crystal  space group  system  functional  result
Pd5Cu2In2  P42/mnm  -  r²SCAN  ρ 10.78 g/cm³; energy above the convex hull of competing phases 55 meV/atom; cohesive energy per atom 4.05 eV/atom; electronic DOS g(EF) 0.34 per eV per atom
Hg3Se2S  C2  -  r²SCAN+rVV10  compression modulus 25 GPa
Cs2CrTe2  Ibam  (100) surface  r²SCAN  vacuum work function 1.73 eV
AlZnLaP2O  Pmn2_1  -  HSE06  ΔHf -1.54 eV/atom
Bi2Mo3Te3  C2/m  -  r²SCAN+rVV10  V/N 28.7 Å³ per atom
Ga3Zn  Pm-3m  -  r²SCAN  compression modulus 65 GPa
AlTcSc2 (210)  Fm-3m  -  r²SCAN+rVV10  specific surface energy 1.92 J m-2
NaLi2PO4  Pmn21  -  HSE06  calculated direct band gap 7.42 eV